Relaxed structures from a DFT study of the reaction OH* + N2H4 → NHNH2* + H2O (surface group's replacement) on hydroxylated wurtzite ZnO(0001), with 5.6 bridging OH per nm²

They can include metastable forms and reference structures, such as a clean host or a free molecule. Learned potentials proposed many of the starting structures, and made any amorphous part.

A slab (H16N2O54Zn48), relaxed in r2SCAN+rVV10 with the first 54 atoms held:
120
Lattice="11.174 0 0 -5.587 9.677 0 0 0 25" pbc="T T F"
H 0.863 1.576 6
H 6.45 1.576 6
H 0.863 4.802 6
H 6.45 4.801 6
H 0.863 8.027 6
H 6.45 8.027 6
O 0.86 1.577 6.964
O 6.447 1.577 6.964
O 3.672 3.197 6.997
O 9.259 3.197 6.997
O 0.86 4.803 6.964
O 6.447 4.803 6.964
O -1.915 6.423 6.997
O 3.672 6.423 6.997
O 0.86 8.028 6.964
O 6.447 8.029 6.964
O -1.915 9.648 6.997
O 3.672 9.649 6.997
Zn 4.475 1.585 7.592
Zn 10.062 1.585 7.592
Zn 1.898 3.19 7.626
Zn 7.486 3.19 7.626
Zn -1.112 4.81 7.592
Zn 4.475 4.81 7.592
Zn -3.689 6.416 7.626
Zn 1.899 6.416 7.626
Zn -1.112 8.036 7.592
Zn 4.475 8.036 7.592
Zn -3.689 9.642 7.626
Zn 1.898 9.642 7.626
O 4.606 1.587 9.586
O 10.193 1.587 9.586
O 1.751 3.179 9.559
O 7.339 3.179 9.559
O -0.981 4.812 9.586
O 4.606 4.812 9.586
O 1.752 6.405 9.559
O 7.339 6.405 9.559
O -0.981 8.038 9.586
O 4.606 8.038 9.586
O -3.836 9.63 9.559
O 1.751 9.63 9.559
Zn 3.638 3.2 10.166
Zn 9.225 3.2 10.166
Zn -1.949 6.425 10.166
Zn 3.638 6.425 10.166
Zn -1.949 9.651 10.166
Zn 3.638 9.651 10.166
Zn 0.864 1.565 10.272
Zn 6.451 1.565 10.272
Zn 0.864 4.791 10.272
Zn 6.451 4.79 10.272
Zn 0.864 8.016 10.272
Zn 6.451 8.016 10.272
O 3.611 3.239 12.139
O 9.148 3.15 12.114
O -1.943 6.424 12.128
O 3.624 6.448 12.127
O 3.59 9.602 12.118
O 0.914 1.567 12.238
O 6.443 1.611 12.214
O 0.878 4.784 12.208
O 6.464 4.786 12.23
O 0.843 8.053 12.218
O -2.004 9.616 12.169
O 6.468 8.028 12.257
Zn 10.146 1.549 12.639
Zn -1.046 4.761 12.646
Zn 4.537 1.586 12.683
Zn 4.568 4.851 12.764
Zn 1.789 6.43 12.823
Zn -1.03 8.025 12.816
Zn 4.561 8.039 12.807
Zn 1.805 3.198 12.915
Zn 7.41 6.387 12.878
Zn 1.771 9.675 12.876
Zn 7.364 3.188 12.99
Zn -3.807 9.631 12.993
O 10.16 1.44 14.543
O 4.439 1.624 14.604
O -1.052 4.615 14.556
O 4.534 4.957 14.711
O 7.301 0.064 14.835
O -3.641 6.33 14.834
O 1.736 6.429 14.766
O -1.013 7.98 14.8
O 4.573 8.055 14.766
O 1.809 3.247 14.946
O 7.379 3.172 14.993
O -3.835 9.627 15.086
Zn 3.734 3.283 15.328
Zn 0.725 4.855 15.347
Zn 0.708 1.666 15.449
Zn 9.31 3.028 15.351
Zn -1.765 6.252 15.368
Zn 6.418 7.859 15.447
Zn 0.843 8.108 15.448
Zn -1.864 9.658 15.412
Zn 3.613 9.663 15.387
Zn 3.605 6.489 15.466
Zn 6.195 1.615 15.564
Zn 6.323 4.839 15.625
O 5.243 3.291 16.727
O 5.172 0.234 16.824
O -0.481 2.669 16.83
O 5.803 6.496 16.843
O -0.406 5.708 16.876
O 9.319 0.099 17.331
H -0.852 1.924 17.335
H -0.682 4.895 17.323
N 2.917 7.167 17.343
N 1.521 7.562 17.343
H 0.899 6.745 17.473
H 3.435 8.072 17.456
H 4.885 0.678 17.627
H 8.53 0.535 17.67
H 5.107 3.374 17.674
H 6.139 6.556 17.741
H 1.342 8.247 18.072
H 3.122 6.586 18.152

A slab (H16N2O54Zn48), relaxed in r2SCAN+rVV10 with the first 54 atoms held:
120
Lattice="11.174 0 0 -5.587 9.677 0 0 0 25" pbc="T T F"
H 0.863 1.576 6
H 6.45 1.576 6
H 0.863 4.802 6
H 6.45 4.801 6
H 0.863 8.027 6
H 6.45 8.027 6
O 0.86 1.577 6.964
O 6.447 1.577 6.964
O 3.672 3.197 6.997
O 9.259 3.197 6.997
O 0.86 4.803 6.964
O 6.447 4.803 6.964
O -1.915 6.423 6.997
O 3.672 6.423 6.997
O 0.86 8.028 6.964
O 6.447 8.029 6.964
O -1.915 9.648 6.997
O 3.672 9.649 6.997
Zn 4.475 1.585 7.592
Zn 10.062 1.585 7.592
Zn 1.898 3.19 7.626
Zn 7.486 3.19 7.626
Zn -1.112 4.81 7.592
Zn 4.475 4.81 7.592
Zn -3.689 6.416 7.626
Zn 1.899 6.416 7.626
Zn -1.112 8.036 7.592
Zn 4.475 8.036 7.592
Zn -3.689 9.642 7.626
Zn 1.898 9.642 7.626
O 4.606 1.587 9.586
O 10.193 1.587 9.586
O 1.751 3.179 9.559
O 7.339 3.179 9.559
O -0.981 4.812 9.586
O 4.606 4.812 9.586
O 1.752 6.405 9.559
O 7.339 6.405 9.559
O -0.981 8.038 9.586
O 4.606 8.038 9.586
O -3.836 9.63 9.559
O 1.751 9.63 9.559
Zn 3.638 3.2 10.166
Zn 9.225 3.2 10.166
Zn -1.949 6.425 10.166
Zn 3.638 6.425 10.166
Zn -1.949 9.651 10.166
Zn 3.638 9.651 10.166
Zn 0.864 1.565 10.272
Zn 6.451 1.565 10.272
Zn 0.864 4.791 10.272
Zn 6.451 4.79 10.272
Zn 0.864 8.016 10.272
Zn 6.451 8.016 10.272
O 3.622 3.15 12.13
O -2.002 6.45 12.141
O 3.582 6.412 12.113
O 3.612 9.672 12.117
O 0.869 1.563 12.214
O 6.467 1.599 12.241
O 9.172 3.245 12.152
O 0.859 4.759 12.247
O 6.474 4.793 12.216
O 0.9 8.007 12.227
O 6.45 8.008 12.211
O -1.974 9.653 12.153
Zn 10.136 1.622 12.687
Zn 4.561 4.795 12.665
Zn -1.009 8.038 12.731
Zn 4.541 8.031 12.672
Zn 4.578 1.57 12.811
Zn -1.051 4.855 12.757
Zn 1.821 3.144 12.903
Zn 1.788 6.374 12.911
Zn 7.349 6.404 12.943
Zn -3.817 9.618 12.889
Zn 1.796 9.65 12.879
Zn 7.364 3.209 12.985
O 10.107 1.693 14.622
O 4.493 4.807 14.563
O 4.463 8.048 14.592
O -1.064 4.985 14.727
O -0.926 8.056 14.672
O 4.609 1.518 14.781
O 1.864 3.066 14.898
O 1.784 6.274 14.922
O 7.304 6.416 14.918
O -3.853 9.594 14.862
O 1.857 9.652 14.852
O 7.385 3.249 15.005
Zn 9.336 0.028 15.287
Zn 3.702 6.405 15.324
Zn -1.943 9.609 15.291
Zn 3.762 3.199 15.425
Zn -1.872 3.307 15.353
Zn 0.773 4.646 15.382
Zn -1.995 6.573 15.393
Zn 0.918 8.002 15.432
Zn 0.696 1.544 15.513
Zn 6.209 8.019 15.523
Zn 6.45 1.561 15.569
Zn 6.169 4.822 15.641
O 10.907 0.046 16.674
O -0.234 3.341 16.679
O 5.235 6.524 16.68
O 4.981 3.659 16.906
H 5.32 2.85 17.331
N -1.723 7.459 17.31
N -2.032 8.892 17.278
O 6.122 1.115 17.437
H -0.616 7.51 17.409
O 0.795 7.919 17.353
H 10.689 0.075 17.61
H -0.258 3.452 17.633
H 5.062 6.328 17.604
H 0.825 8.864 17.594
H -2.963 9.046 17.652
H -1.346 9.397 17.848
H 6.834 1.371 18.031
H -2.101 7.071 18.171

A slab (H16N2O54Zn48), relaxed in r2SCAN+rVV10 with the first 54 atoms held:
120
Lattice="11.174 0 0 -5.587 9.677 0 0 0 25" pbc="T T F"
H 0.863 1.576 6
H 6.45 1.576 6
H 0.863 4.802 6
H 6.45 4.801 6
H 0.863 8.027 6
H 6.45 8.027 6
O 0.86 1.577 6.964
O 6.447 1.577 6.964
O 3.672 3.197 6.997
O 9.259 3.197 6.997
O 0.86 4.803 6.964
O 6.447 4.803 6.964
O -1.915 6.423 6.997
O 3.672 6.423 6.997
O 0.86 8.028 6.964
O 6.447 8.029 6.964
O -1.915 9.648 6.997
O 3.672 9.649 6.997
Zn 4.475 1.585 7.592
Zn 10.062 1.585 7.592
Zn 1.898 3.19 7.626
Zn 7.486 3.19 7.626
Zn -1.112 4.81 7.592
Zn 4.475 4.81 7.592
Zn -3.689 6.416 7.626
Zn 1.899 6.416 7.626
Zn -1.112 8.036 7.592
Zn 4.475 8.036 7.592
Zn -3.689 9.642 7.626
Zn 1.898 9.642 7.626
O 4.606 1.587 9.586
O 10.193 1.587 9.586
O 1.751 3.179 9.559
O 7.339 3.179 9.559
O -0.981 4.812 9.586
O 4.606 4.812 9.586
O 1.752 6.405 9.559
O 7.339 6.405 9.559
O -0.981 8.038 9.586
O 4.606 8.038 9.586
O -3.836 9.63 9.559
O 1.751 9.63 9.559
Zn 3.638 3.2 10.166
Zn 9.225 3.2 10.166
Zn -1.949 6.425 10.166
Zn 3.638 6.425 10.166
Zn -1.949 9.651 10.166
Zn 3.638 9.651 10.166
Zn 0.864 1.565 10.272
Zn 6.451 1.565 10.272
Zn 0.864 4.791 10.272
Zn 6.451 4.79 10.272
Zn 0.864 8.016 10.272
Zn 6.451 8.016 10.272
O 3.614 3.158 12.123
O 3.582 6.414 12.116
O -1.998 6.455 12.147
O -1.974 9.643 12.148
O 3.61 9.674 12.119
O 0.87 1.564 12.214
O 6.469 1.594 12.238
O 9.17 3.246 12.15
O 0.858 4.762 12.249
O 6.476 4.791 12.216
O 0.901 8.007 12.23
O 6.45 8.006 12.209
Zn 10.136 1.624 12.687
Zn 4.562 4.794 12.661
Zn -1.003 8.04 12.747
Zn 4.542 8.035 12.673
Zn 4.572 1.572 12.783
Zn -1.053 4.853 12.758
Zn 1.819 3.145 12.909
Zn 1.787 6.375 12.915
Zn 7.348 6.403 12.941
Zn -3.815 9.617 12.885
Zn 1.796 9.648 12.891
Zn 7.363 3.203 12.987
O 10.108 1.698 14.62
O 4.502 4.8 14.56
O 4.472 8.053 14.594
O 4.581 1.535 14.734
O -1.071 4.984 14.728
O -0.909 8.067 14.696
O 1.857 3.072 14.906
O 1.792 6.275 14.932
O 7.306 6.416 14.92
O -3.853 9.591 14.854
O 1.859 9.646 14.867
O 7.377 3.233 15.003
Zn 9.339 0.034 15.289
Zn 3.718 6.403 15.301
Zn -1.946 9.632 15.298
Zn 3.764 3.195 15.423
Zn -1.883 3.303 15.367
Zn 0.763 4.648 15.381
Zn -1.994 6.582 15.378
Zn 0.697 1.541 15.506
Zn 0.92 8.014 15.461
Zn 6.218 8.025 15.531
Zn 6.411 1.558 15.573
Zn 6.179 4.814 15.635
O 10.911 0.053 16.67
O -0.249 3.353 16.685
O 5.228 6.527 16.683
O 4.993 3.657 16.902
N -1.746 7.477 17.326
N -1.928 8.935 17.267
O 5.922 1.034 17.358
H 5.331 2.884 17.385
O 0.864 7.792 17.392
H -0.698 7.387 17.484
H 10.71 0.094 17.609
H -0.293 3.436 17.641
H 5.091 6.279 17.601
H -1.095 9.427 17.646
H 6.509 0.34 17.682
H 1.499 7.132 17.681
H -2.747 9.19 17.807
H -2.213 7.13 18.159

A slab (H16N2O54Zn48), relaxed in r2SCAN+rVV10 with the first 54 atoms held:
120
Lattice="11.174 0 0 -5.587 9.677 0 0 0 25" pbc="T T F"
H 0.863 1.576 6
H 6.45 1.576 6
H 0.863 4.802 6
H 6.45 4.802 6
H 0.863 8.027 6
H 6.45 8.027 6
O 0.86 1.577 6.964
O 6.447 1.577 6.964
O 3.672 3.197 6.997
O 9.259 3.197 6.997
O 0.86 4.803 6.964
O 6.447 4.803 6.964
O -1.915 6.423 6.997
O 3.672 6.423 6.997
O 0.86 8.028 6.964
O 6.447 8.029 6.964
O -1.915 9.648 6.997
O 3.672 9.648 6.997
Zn 4.475 1.585 7.592
Zn 10.062 1.585 7.592
Zn 1.898 3.19 7.626
Zn 7.486 3.19 7.626
Zn -1.112 4.81 7.592
Zn 4.475 4.81 7.592
Zn -3.688 6.416 7.626
Zn 1.898 6.416 7.626
Zn -1.112 8.036 7.592
Zn 4.475 8.036 7.592
Zn -3.688 9.642 7.626
Zn 1.898 9.642 7.626
O 4.606 1.587 9.586
O 10.193 1.587 9.586
O 1.752 3.179 9.559
O 7.339 3.179 9.559
O -0.981 4.812 9.586
O 4.606 4.812 9.586
O 1.752 6.405 9.559
O 7.339 6.405 9.559
O -0.981 8.038 9.586
O 4.606 8.038 9.586
O -3.836 9.63 9.559
O 1.752 9.63 9.559
Zn 3.638 3.2 10.166
Zn 9.225 3.2 10.166
Zn -1.949 6.425 10.166
Zn 3.638 6.425 10.166
Zn -1.949 9.651 10.166
Zn 3.638 9.651 10.166
Zn 0.864 1.565 10.272
Zn 6.451 1.565 10.272
Zn 0.864 4.791 10.272
Zn 6.451 4.79 10.272
Zn 0.864 8.016 10.272
Zn 6.451 8.016 10.272
O 3.561 3.15 12.114
O 9.199 3.239 12.139
O -1.963 6.447 12.127
O 3.645 6.424 12.127
O -1.997 9.601 12.118
O 0.856 1.611 12.214
O 6.501 1.568 12.238
O 0.877 4.786 12.23
O 6.465 4.784 12.207
O 6.431 8.054 12.217
O 3.583 9.615 12.169
O 0.88 8.028 12.256
Zn 4.559 1.548 12.639
Zn 4.541 4.761 12.646
Zn 10.125 1.585 12.682
Zn -1.018 4.85 12.763
Zn 7.375 6.431 12.823
Zn -1.026 8.038 12.807
Zn 4.558 8.025 12.815
Zn 7.393 3.198 12.915
Zn 1.824 6.388 12.876
Zn -3.816 9.675 12.878
Zn 1.777 3.188 12.989
Zn 1.78 9.63 12.993
O 4.574 1.439 14.543
O 10.026 1.62 14.603
O 4.537 4.613 14.556
O -1.052 4.955 14.712
O 1.715 0.066 14.838
O 1.948 6.33 14.832
O 7.32 6.432 14.767
O 4.575 7.978 14.798
O -1.013 8.052 14.766
O 7.397 3.247 14.946
O 1.793 3.174 14.991
O 1.751 9.626 15.085
Zn 3.723 3.026 15.349
Zn -1.851 3.28 15.326
Zn 6.313 4.855 15.348
Zn 6.295 1.666 15.447
Zn 3.824 6.251 15.365
Zn 0.831 7.857 15.448
Zn -1.973 9.66 15.387
Zn 3.721 9.654 15.41
Zn -1.985 6.486 15.46
Zn 6.428 8.112 15.457
Zn 0.607 1.617 15.566
Zn 0.739 4.841 15.625
O -0.339 3.284 16.723
O 10.76 0.222 16.818
O 5.107 2.669 16.829
O 0.228 6.495 16.848
O 5.182 5.71 16.876
O 3.741 0.093 17.331
H 4.739 1.923 17.336
H 4.906 4.897 17.323
N -2.659 7.161 17.34
N -4.056 7.556 17.347
H 6.496 6.738 17.474
H -2.141 8.066 17.452
H 10.48 0.633 17.64
H 2.956 0.53 17.676
H -0.474 3.349 17.671
H 0.582 6.551 17.739
H -2.449 6.578 18.147
H -4.231 8.235 18.082

A slab (H12O54Zn48), relaxed in r2SCAN+rVV10 with the first 54 atoms held:
114
Lattice="11.174 0 0 -5.587 9.677 0 0 0 25" pbc="T T F"
H 0.863 1.576 6
H 6.45 1.576 6
H 0.863 4.802 6
H 6.45 4.802 6
H 0.863 8.027 6
H 6.45 8.027 6
O 0.86 1.577 6.964
O 6.447 1.577 6.964
O 3.672 3.197 6.997
O 9.259 3.197 6.997
O 0.86 4.803 6.964
O 6.447 4.803 6.964
O -1.915 6.423 6.997
O 3.672 6.423 6.997
O 0.86 8.028 6.964
O 6.447 8.029 6.964
O -1.915 9.648 6.997
O 3.672 9.648 6.997
Zn 4.475 1.585 7.592
Zn 10.062 1.585 7.592
Zn 1.898 3.19 7.626
Zn 7.486 3.19 7.626
Zn -1.112 4.81 7.592
Zn 4.475 4.81 7.592
Zn -3.688 6.416 7.626
Zn 1.898 6.416 7.626
Zn -1.112 8.036 7.592
Zn 4.475 8.036 7.592
Zn -3.688 9.642 7.626
Zn 1.898 9.642 7.626
O 4.606 1.587 9.586
O 10.193 1.587 9.586
O 1.752 3.179 9.559
O 7.339 3.179 9.559
O -0.981 4.812 9.586
O 4.606 4.812 9.586
O 1.752 6.405 9.559
O 7.339 6.405 9.559
O -0.981 8.038 9.586
O 4.606 8.038 9.586
O -3.836 9.63 9.559
O 1.752 9.63 9.559
Zn 3.638 3.2 10.166
Zn 9.225 3.2 10.166
Zn -1.949 6.425 10.166
Zn 3.638 6.425 10.166
Zn -1.949 9.651 10.166
Zn 3.638 9.651 10.166
Zn 0.864 1.565 10.272
Zn 6.451 1.565 10.272
Zn 0.864 4.791 10.272
Zn 6.451 4.79 10.272
Zn 0.864 8.016 10.272
Zn 6.451 8.016 10.272
O 3.59 3.176 12.12
O 9.18 3.202 12.132
O -1.976 6.433 12.129
O 3.611 6.392 12.129
O -2.024 9.63 12.104
O 3.561 9.638 12.144
O 0.865 1.589 12.225
O 6.485 1.583 12.24
O 0.891 4.778 12.225
O 6.479 4.824 12.232
O 0.894 8.026 12.247
O 6.448 8.035 12.219
Zn 4.546 1.553 12.67
Zn 10.133 1.574 12.696
Zn -1.019 4.813 12.691
Zn 4.562 4.77 12.704
Zn 4.543 8.028 12.698
Zn -1.032 8.061 12.71
Zn 7.377 3.212 12.931
Zn 1.8 6.386 12.907
Zn 7.389 6.452 12.919
Zn -3.818 9.651 12.933
Zn 1.801 3.173 12.971
Zn 1.764 9.646 12.985
O 4.54 1.454 14.566
O 10.052 1.566 14.627
O 4.572 4.684 14.637
O -1.034 4.837 14.625
O 4.476 7.992 14.63
O -1.032 8.107 14.637
O 1.847 6.334 14.906
O -3.741 6.509 14.919
O -3.883 9.656 14.897
O 1.835 3.155 14.963
O 7.39 3.281 14.958
O 1.718 9.644 15.075
Zn 9.312 3.221 15.32
Zn 3.753 6.318 15.302
Zn -1.826 6.474 15.313
Zn 3.755 3.06 15.398
Zn 0.739 7.918 15.43
Zn -1.99 9.646 15.446
Zn 3.678 9.618 15.358
Zn 6.267 1.679 15.475
Zn 6.345 4.91 15.452
Zn 6.242 8.065 15.549
Zn 0.654 1.575 15.555
Zn 0.717 4.758 15.562
O -0.284 3.195 16.678
O 5.349 6.309 16.662
O -0.208 6.498 16.667
O 5.246 9.603 16.706
O 5.173 2.752 16.816
O 4.204 0.17 17.244
H 4.813 2.015 17.348
H -0.386 3.194 17.633
H 5.238 6.138 17.602
H -0.32 6.687 17.603
H 5.133 9.557 17.659
H -1.909 9.415 17.92

A slab (H14N2O53Zn48), relaxed in r2SCAN+rVV10 with the first 54 atoms held:
117
Lattice="11.174 0 0 -5.587 9.677 0 0 0 25" pbc="T T F"
H 0.863 1.576 6
H 6.45 1.576 6
H 0.863 4.802 6
H 6.45 4.801 6
H 0.863 8.027 6
H 6.45 8.027 6
O 0.86 1.577 6.964
O 6.447 1.577 6.964
O 3.672 3.197 6.997
O 9.259 3.197 6.997
O 0.86 4.803 6.964
O 6.447 4.803 6.964
O -1.915 6.423 6.997
O 3.672 6.423 6.997
O 0.86 8.028 6.964
O 6.447 8.029 6.964
O -1.915 9.648 6.997
O 3.672 9.649 6.997
Zn 4.475 1.585 7.592
Zn 10.062 1.585 7.592
Zn 1.898 3.19 7.626
Zn 7.486 3.19 7.626
Zn -1.112 4.81 7.592
Zn 4.475 4.81 7.592
Zn -3.689 6.416 7.626
Zn 1.899 6.416 7.626
Zn -1.112 8.036 7.592
Zn 4.475 8.036 7.592
Zn -3.689 9.642 7.626
Zn 1.898 9.642 7.626
O 4.606 1.587 9.586
O 10.193 1.587 9.586
O 1.751 3.179 9.559
O 7.339 3.179 9.559
O -0.981 4.812 9.586
O 4.606 4.812 9.586
O 1.752 6.405 9.559
O 7.339 6.405 9.559
O -0.981 8.038 9.586
O 4.606 8.038 9.586
O -3.836 9.63 9.559
O 1.751 9.63 9.559
Zn 3.638 3.2 10.166
Zn 9.225 3.2 10.166
Zn -1.949 6.425 10.166
Zn 3.638 6.425 10.166
Zn -1.949 9.651 10.166
Zn 3.638 9.651 10.166
Zn 0.864 1.565 10.272
Zn 6.451 1.565 10.272
Zn 0.864 4.791 10.272
Zn 6.451 4.79 10.272
Zn 0.864 8.016 10.272
Zn 6.451 8.016 10.272
O 3.564 3.183 12.13
O 9.178 3.207 12.136
O -1.994 6.413 12.144
O 3.629 6.418 12.106
O -1.997 9.623 12.14
O 3.562 9.649 12.127
O 0.886 1.578 12.236
O 6.472 1.575 12.235
O 0.879 4.795 12.229
O 6.476 4.785 12.223
O 0.867 8.044 12.223
O 6.482 8.046 12.222
Zn 4.553 1.573 12.673
Zn 10.138 1.58 12.672
Zn -1.027 4.806 12.738
Zn 4.561 4.786 12.665
Zn -1.031 8.02 12.746
Zn 4.565 8.051 12.66
Zn 1.807 6.428 12.857
Zn 7.351 6.414 12.914
Zn 1.767 3.19 12.971
Zn 7.376 3.181 12.965
Zn 1.766 9.637 12.976
Zn -3.799 9.651 12.972
O 4.509 1.572 14.597
O 10.101 1.565 14.592
O 4.536 4.766 14.588
O 4.558 8.062 14.581
O -1.009 4.81 14.685
O -1.036 7.981 14.694
O 1.913 6.459 14.801
O 7.314 6.415 14.909
O 1.754 3.219 15.014
O 7.385 3.18 14.972
O 1.762 9.622 15
O -3.789 9.669 14.984
Zn 3.692 3.178 15.311
Zn -1.978 6.39 15.308
Zn 3.779 6.422 15.252
Zn -1.87 9.631 15.347
Zn 3.69 9.638 15.304
Zn 9.301 3.18 15.36
Zn 0.802 4.918 15.504
Zn 6.267 8.058 15.549
Zn 0.627 1.606 15.592
Zn 6.231 1.566 15.579
Zn 6.255 4.781 15.55
Zn 0.74 7.965 15.602
O 5.257 3.187 16.704
O 5.289 6.412 16.687
O 5.249 9.63 16.713
O 5.189 0.029 16.768
O -0.527 3.053 16.861
N 0.304 6.366 16.918
N -1.119 6.256 17.228
H -0.786 2.534 17.628
H -1.292 5.335 17.635
H 5.097 6.39 17.628
H 5.016 0.246 17.688
H 5.133 3.195 17.656
H 5.129 9.548 17.663
H 0.813 6.311 17.799
H -1.392 6.975 17.894

A slab (H14N2O53Zn48), relaxed in r2SCAN+rVV10 with the first 54 atoms held:
117
Lattice="11.174 0 0 -5.587 9.677 0 0 0 25" pbc="T T F"
H 0.863 1.576 6
H 6.45 1.576 6
H 0.863 4.802 6
H 6.45 4.801 6
H 0.863 8.027 6
H 6.45 8.027 6
O 0.86 1.577 6.964
O 6.447 1.577 6.964
O 3.672 3.197 6.997
O 9.259 3.197 6.997
O 0.86 4.803 6.964
O 6.447 4.803 6.964
O -1.915 6.423 6.997
O 3.672 6.423 6.997
O 0.86 8.028 6.964
O 6.447 8.029 6.964
O -1.915 9.648 6.997
O 3.672 9.649 6.997
Zn 4.475 1.585 7.592
Zn 10.062 1.585 7.592
Zn 1.898 3.19 7.626
Zn 7.486 3.19 7.626
Zn -1.112 4.81 7.592
Zn 4.475 4.81 7.592
Zn -3.689 6.416 7.626
Zn 1.899 6.416 7.626
Zn -1.112 8.036 7.592
Zn 4.475 8.036 7.592
Zn -3.689 9.642 7.626
Zn 1.898 9.642 7.626
O 4.606 1.587 9.586
O 10.193 1.587 9.586
O 1.751 3.179 9.559
O 7.339 3.179 9.559
O -0.981 4.812 9.586
O 4.606 4.812 9.586
O 1.752 6.405 9.559
O 7.339 6.405 9.559
O -0.981 8.038 9.586
O 4.606 8.038 9.586
O -3.836 9.63 9.559
O 1.751 9.63 9.559
Zn 3.638 3.2 10.166
Zn 9.225 3.2 10.166
Zn -1.949 6.425 10.166
Zn 3.638 6.425 10.166
Zn -1.949 9.651 10.166
Zn 3.638 9.651 10.166
Zn 0.864 1.565 10.272
Zn 6.451 1.565 10.272
Zn 0.864 4.791 10.272
Zn 6.451 4.79 10.272
Zn 0.864 8.016 10.272
Zn 6.451 8.016 10.272
O 3.599 3.152 12.14
O 9.173 3.258 12.14
O -1.99 6.459 12.123
O -1.975 9.627 12.136
O 3.665 9.652 12.125
O 0.878 1.582 12.209
O 6.473 1.585 12.222
O 6.428 4.729 12.2
O 3.583 6.44 12.162
O 0.896 8.021 12.245
O 6.44 7.994 12.192
O 0.878 4.803 12.27
Zn 4.576 1.55 12.742
Zn 10.139 1.635 12.68
Zn 4.535 4.798 12.692
Zn -1.049 4.864 12.752
Zn 7.337 6.363 12.834
Zn -1.013 8.033 12.771
Zn 4.576 8.033 12.797
Zn -3.824 9.605 12.847
Zn 1.795 3.164 12.922
Zn 1.839 9.663 12.853
Zn 7.375 3.179 12.989
Zn 1.785 6.416 12.981
O -1.028 1.78 14.599
O 4.423 4.764 14.616
O 4.582 1.466 14.698
O -1.08 5.05 14.702
O 7.24 6.22 14.743
O -0.959 8.057 14.727
O 4.617 8.06 14.746
O 7.565 0.046 14.802
O -3.884 9.58 14.787
O 1.804 3.118 14.953
O 7.403 3.159 14.991
O 1.761 6.424 15.08
Zn 9.446 0.083 15.32
Zn 3.729 3.109 15.337
Zn -2.006 9.627 15.317
Zn 0.73 1.493 15.433
Zn -1.864 3.359 15.366
Zn 0.722 4.727 15.436
Zn 3.741 6.431 15.367
Zn -2.104 6.576 15.386
Zn 0.868 8.207 15.424
Zn 6.201 4.719 15.53
Zn 6.36 1.509 15.625
Zn 6.442 7.869 15.651
O 5.271 3.109 16.706
O 5.264 6.284 16.736
O 10.87 0.333 16.791
O -0.363 3.583 16.797
N -3.013 7.64 16.909
O 0.452 9.503 16.966
N -2.361 8.908 17.209
H 10.599 0.893 17.526
H -1.438 8.808 17.634
H 1.149 9.503 17.629
H 5.153 3.178 17.657
H -0.57 3.953 17.659
H 5.138 6.296 17.688
H -3.207 7.163 17.787
H -2.96 9.473 17.805

A slab (H14N2O53Zn48), relaxed in r2SCAN+rVV10 with the first 54 atoms held:
117
Lattice="11.174 0 0 -5.587 9.677 0 0 0 25" pbc="T T F"
H 0.863 1.576 6
H 6.45 1.576 6
H 0.863 4.802 6
H 6.45 4.802 6
H 0.863 8.027 6
H 6.45 8.027 6
O 0.86 1.577 6.964
O 6.447 1.577 6.964
O 3.672 3.197 6.997
O 9.259 3.197 6.997
O 0.86 4.803 6.964
O 6.447 4.803 6.964
O -1.915 6.423 6.997
O 3.672 6.423 6.997
O 0.86 8.028 6.964
O 6.447 8.029 6.964
O -1.915 9.648 6.997
O 3.672 9.648 6.997
Zn 4.475 1.585 7.592
Zn 10.062 1.585 7.592
Zn 1.898 3.19 7.626
Zn 7.486 3.19 7.626
Zn -1.112 4.81 7.592
Zn 4.475 4.81 7.592
Zn -3.688 6.416 7.626
Zn 1.898 6.416 7.626
Zn -1.112 8.036 7.592
Zn 4.475 8.036 7.592
Zn -3.688 9.642 7.626
Zn 1.898 9.642 7.626
O 4.606 1.587 9.586
O 10.193 1.587 9.586
O 1.752 3.179 9.559
O 7.339 3.179 9.559
O -0.981 4.812 9.586
O 4.606 4.812 9.586
O 1.752 6.405 9.559
O 7.339 6.405 9.559
O -0.981 8.038 9.586
O 4.606 8.038 9.586
O -3.836 9.63 9.559
O 1.752 9.63 9.559
Zn 3.638 3.2 10.166
Zn 9.225 3.2 10.166
Zn -1.949 6.425 10.166
Zn 3.638 6.425 10.166
Zn -1.949 9.651 10.166
Zn 3.638 9.651 10.166
Zn 0.864 1.565 10.272
Zn 6.451 1.565 10.272
Zn 0.864 4.791 10.272
Zn 6.451 4.79 10.272
Zn 0.864 8.016 10.272
Zn 6.451 8.016 10.272
O 9.168 0.004 12.14
O 3.557 3.19 12.137
O 9.17 3.218 12.127
O -1.984 6.409 12.141
O 3.637 6.438 12.109
O -1.972 9.617 12.133
O 6.461 1.554 12.226
O 0.88 4.793 12.237
O 6.458 4.782 12.213
O 0.883 8.047 12.218
O 6.476 8.017 12.216
O 0.881 1.568 12.256
Zn 4.552 1.581 12.681
Zn 10.126 1.619 12.719
Zn 4.553 4.797 12.68
Zn -1.012 8.007 12.746
Zn 4.564 8.071 12.677
Zn -1.032 4.8 12.763
Zn 1.813 6.433 12.849
Zn 7.36 3.172 12.935
Zn 7.364 6.39 12.908
Zn -3.778 9.611 12.907
Zn 1.764 3.191 12.973
Zn 1.779 9.636 12.985
O 4.472 1.593 14.606
O 4.501 4.807 14.604
O 4.57 8.146 14.604
O 10.113 1.712 14.658
O -1.005 4.801 14.702
O -0.998 7.965 14.688
O 1.927 6.474 14.792
O 7.294 3.153 14.899
O 7.329 6.365 14.891
O -3.741 9.565 14.916
O 1.798 9.629 15.002
O 1.719 3.193 15.066
Zn 9.309 0.061 15.335
Zn 3.682 3.207 15.339
Zn -1.97 6.393 15.348
Zn 3.789 6.488 15.257
Zn -1.828 9.609 15.325
Zn 0.732 1.469 15.402
Zn 9.189 3.255 15.469
Zn 6.246 4.759 15.542
Zn 0.802 4.963 15.466
Zn 6.297 8.001 15.533
Zn 6.225 1.567 15.558
Zn 0.765 7.971 15.631
O 5.235 0.049 16.742
O 10.923 0.129 16.688
O 5.235 3.234 16.715
O 5.309 6.496 16.674
N 0.303 6.351 16.928
N -1.129 6.272 17.225
O -1.714 3.559 17.345
H 10.796 0.379 17.607
H -1.371 5.32 17.563
H 5.145 6.593 17.616
H 5.067 0.274 17.66
H 5.116 3.321 17.665
H 0.801 6.261 17.812
H 8.846 3.079 17.907
H -1.381 6.978 17.91
